{"compound": "SiH₄* dissociation to SiH₃* + H* over Ti-precovered (17.6 nm⁻²), Si-terminated C54-TiSi₂(111)", "system": "surface cell area 1.36 nm²", "method": "harmonic transition-state theory on rev-vdW-DF2", "remark": "this method missed its lab check on clean surfaces' barriers; the program warned about an electronic state; an adsorbed state may be short-lived; the saddle is mainly another motion than the bond's breaking", "log10 of the backward rate constant in site⁻¹ s⁻¹ at 300 °C and unit coverages": -8.8}
{"compound": "the reaction Ta(C2H4)Cl4* → TaCl4* + C2H4* on Al-terminated Al3Ta(110)", "method": "harmonic transition-state theory on optB88-vdW//rev-vdW-DF2", "remark": "the same calculation in rev-vdW-DF2 missed its lab check on barriers; the program warned about an electronic state", "log10 of the backward rate constant in site⁻¹ s⁻¹ at 300 °C and unit coverages": 2.5}
{"compound": "surface reaction AlClI₃_ads → AlI₃_ads + Cl_ads on NiAl(110), Al/Ni termination", "method": "harmonic transition-state theory on RPBE//rev-vdW-DF2", "remark": "no saddle was found on the path", "log10 of the backward rate constant in site⁻¹ s⁻¹ at 300 °C and unit coverages": 9.6}
{"compound": "MoI₄* + SiCl₃* -> MoI₃* + SiCl₃I* on Si-terminated Mo₃Si (110)", "method": "harmonic transition-state theory on optB88-vdW//rev-vdW-DF2", "remark": "the same calculation in rev-vdW-DF2 missed its lab check on barriers; an adsorbed state has a lower form, perhaps behind a barrier; a lower minimum than the products' lies just after the saddle", "log10 of the backward rate constant in site⁻¹ s⁻¹ at 300 °C and unit coverages": 11.4}
{"compound": "the reaction SiCl2SiCl3* → SiCl3* + SiCl2* on Sc/Si-terminated ScSi(010) (axes c < a < b)", "method": "harmonic transition-state theory on r²SCAN+rVV10//rev-vdW-DF2", "remark": "the same calculation in rev-vdW-DF2 missed its lab check on barriers; the program warned about an electronic state; only an estimate, as no saddle converged; further bonds break past the saddle", "log10 of the backward rate constant in site⁻¹ s⁻¹ at 300 °C and unit coverages": 0.4}
{"compound": "CH₃CH₂OH* dissociation to CH₂CH₂OH* + H* on CO/Rh(111) with 9.9 CO species/nm²", "system": "surface cell area 1.01 nm²", "method": "harmonic transition-state theory on RPBE//rev-vdW-DF2", "log10 of the backward rate constant in site⁻¹ s⁻¹ at 300 °C and unit coverages": 10.1}
{"compound": "elementary step CH₃CHCH* + * → CH₃CCH* + H* on RuAl(100) with Al termination", "method": "harmonic transition-state theory on r²SCAN+rVV10//rev-vdW-DF2", "remark": "the same calculation in rev-vdW-DF2 missed its lab check on barriers; the program warned about an electronic state", "log10 of the backward rate constant in site⁻¹ s⁻¹ at 300 °C and unit coverages": 8.1}
{"compound": "the reaction Ti(N(CH3)2)* + H* → Ti* + HN(CH3)2* on Al-terminated Al3Ti(110)", "method": "harmonic transition-state theory on rev-vdW-DF2", "remark": "this method missed its lab check on barriers", "log10 of the backward rate constant in site⁻¹ s⁻¹ at 300 °C and unit coverages": 6.3}
{"compound": "reaction Co(iPr-amd)2* → Co(CH3CH(CH3)NC(CH3)NC(CH3)CH3)(iPr-amd)* + H* on Co/Si-terminated CoSi(100)", "system": "iPr-amd: N,N'-diisopropylacetamidinate", "method": "harmonic transition-state theory on r²SCAN+rVV10//rev-vdW-DF2", "remark": "the same calculation in rev-vdW-DF2 missed its lab check on barriers; the energy of spin polarization is rev-vdW-DF2's; may be bound too weakly, as this method favours another spin; the slab's lower magnetic state isn't used", "log10 of the backward rate constant in site⁻¹ s⁻¹ at 300 °C and unit coverages": 9.9, "log10 of the reaction probability per gas-surface collision at 300 °C": 0.0}
{"compound": "reaction (Cp)* → CHCHCHCHCH* on Ni/Si-terminated NiSi(010) (axes b < a < c)", "method": "harmonic transition-state theory on rev-vdW-DF2", "remark": "this method missed its lab check on barriers; the surface itself rearranges; the barrier may be too low, as DFT didn't follow the whole path", "log10(k_−1/s⁻¹), reverse step, T = 300 °C": 5.7}
{"compound": "reaction NbCp(CO)4* → Nb(CO)4* + (Cp)* on Si-terminated NbSi2(10-12)", "method": "harmonic transition-state theory on rev-vdW-DF2", "remark": "this method missed its lab check on barriers; the surface itself rearranges; the barrier may be far too high, as the path may not begin at the reactant's lowest pose", "log10 of the backward rate constant in site⁻¹ s⁻¹ at 300 °C and unit coverages": -2.9}
{"compound": "ALD surface step Ti(CH₃)* + H* → Ti* + CH₄* on the N/Ti-terminated TiN(100) slab", "method": "harmonic transition-state theory on rev-vdW-DF2", "remark": "this method missed its lab check on barriers; the saddle is only one stage's, and another may be higher; DFT didn't follow the whole path", "log10 of the backward rate constant in site⁻¹ s⁻¹ at 300 °C and unit coverages": 10.3}
{"compound": "H loss from HN(CH₃)₂* to form N(CH₃)₂* and H* on the Si-terminated (112) facet of tetragonal-phase MoSi₂ already carrying 14.5 Si adatoms per nm²", "system": "surface cell area 1.24 nm²", "method": "harmonic transition-state theory on r²SCAN+rVV10//rev-vdW-DF2", "remark": "the same calculation in rev-vdW-DF2 missed its lab check on clean surfaces' barriers; the layer is metastable", "log10 of the backward rate constant in site⁻¹ s⁻¹ at 300 °C and unit coverages": 0.9, "log10 of the reaction probability per gas-surface collision at 300 °C": 0.0}
{"compound": "the reaction CH2C(CH)C(CH2)CH2* → CH2C(CH2)C(CH)CH* + H* on Ru/Si-terminated CsCl-type RuSi(110)", "method": "harmonic transition-state theory on r²SCAN+rVV10//rev-vdW-DF2", "remark": "the same calculation in rev-vdW-DF2 missed its lab check on barriers; the surface itself rearranges", "log10 of the backward rate constant in site⁻¹ s⁻¹ at 300 °C and unit coverages": 7.4}
{"compound": "MoO₂I₂* dissociation to MoOI₂* + O* at the (321) surface of molybdenum", "method": "harmonic transition-state theory on r²SCAN+rVV10//rev-vdW-DF2", "remark": "the same calculation in rev-vdW-DF2 missed its lab check on barriers; a bond is so stretched that an adsorbate may be little more than its pieces; it probably has a faster way to split; further bonds break past the saddle", "log10 of the backward rate constant in site⁻¹ s⁻¹ at 300 °C and unit coverages": 4.1}
{"compound": "formation of Mo(NH)* and H₂O* from Mo(NH)(OH)* and H* on the (001) facet of β-Mo₂N terminated by both molybdenum and nitrogen", "method": "harmonic transition-state theory on optB88-vdW//rev-vdW-DF2", "remark": "the same calculation in rev-vdW-DF2 missed its lab check on barriers; the program warned about an electronic state; probably too high; only an estimate, as no saddle converged", "log10 of the backward rate constant in site⁻¹ s⁻¹ at 300 °C and unit coverages": 8.1}
{"compound": "dissociation of an adsorbed C6 chain into 2 adsorbed CCC fragments on the Si-terminated NiSi₂(111) surface", "system": "chain-C6: a chain of bare carbon atoms", "method": "harmonic transition-state theory on rev-vdW-DF2", "remark": "this method missed its lab check on barriers; a much lower path may exist", "log10 of the backward rate constant in site⁻¹ s⁻¹ at 300 °C and unit coverages": 4.9}
{"compound": "surface reaction I2_ads → 2 I_ads at the Al/Ir-terminated (110) surface of IrAl", "method": "harmonic transition-state theory on optB88-vdW//rev-vdW-DF2", "remark": "the same calculation in rev-vdW-DF2 missed its lab check on barriers; no saddle, as the path falls straight to the products; a reactant or product has no intact minimum", "log10 of the backward rate constant in site⁻¹ s⁻¹ at 300 °C and unit coverages": -7.8}
{"compound": "splitting of Al(CH₂CHCH₂)I₂* into AlI₂* + CH₂CHCH₂* on the mixed aluminum/cobalt-terminated CoAl(110) surface", "method": "harmonic transition-state theory on rev-vdW-DF2", "remark": "this method missed its lab check on barriers; a bond is so stretched that an adsorbate may be little more than its pieces; only an estimate, as no saddle converged", "log10 of the backward rate constant in site⁻¹ s⁻¹ at 300 °C and unit coverages": 3.5}
{"compound": "reaction N₂H₄* + F* → NH₂NH* + HF* on the Ir(111) surface", "method": "harmonic transition-state theory on optB88-vdW//rev-vdW-DF2", "remark": "the same calculation in rev-vdW-DF2 missed its lab check on barriers", "log10 of the backward rate constant in site⁻¹ s⁻¹ at 300 °C and unit coverages": 9.6}
{"compound": "surface reaction NH₃* + Cl* → NH₂* + HCl* on the Al-terminated (001) surface of θ-CuAl₂", "method": "harmonic transition-state theory on rev-vdW-DF2", "remark": "this method missed its lab check on barriers", "log10 of the backward rate constant in site⁻¹ s⁻¹ at 300 °C and unit coverages": 7.4}
{"compound": "SiH₄* → SiH₃* + H* on Ru(0001) precovered with 7.9 O/nm²", "system": "surface cell area 1.02 nm²", "method": "harmonic transition-state theory on RPBE//rev-vdW-DF2", "log10 of the backward rate constant in site⁻¹ s⁻¹ at 300 °C and unit coverages": 12.3, "log₁₀ of the reaction probability per gas-surface collision at 300 °C, without blocking by the layer": 0.0}
{"compound": "SiH₃I* dissociation to SiH₂I* + H* on Ni-terminated δ-Ni₂Si(100) (cell axes ordered b < a < c)", "method": "harmonic transition-state theory on optB88-vdW//rev-vdW-DF2", "remark": "the same calculation in rev-vdW-DF2 missed its lab check on barriers; a pose with a barely broken bond is lower; it probably has a faster way to split", "log10 of the backward rate constant in site⁻¹ s⁻¹ at 300 °C and unit coverages": 11.1}
{"compound": "Ta(CH₃)₂Cl* dissociation to Ta(CH₃)Cl* + CH₃* on TaSi₂(101̄2)-Si", "method": "harmonic transition-state theory on RPBE//rev-vdW-DF2", "log10 of the backward rate constant in site⁻¹ s⁻¹ at 300 °C and unit coverages": 3.1}